Computed values

K2OsO4 [Pbam] was studied in HSE06, where its calculated bandgap energy equals 1.9 eV.
Cr4Ga [R-3m] was studied in HSE06, where its calculated minimum vertical gap between the valence and conduction bands equals 0.43 eV.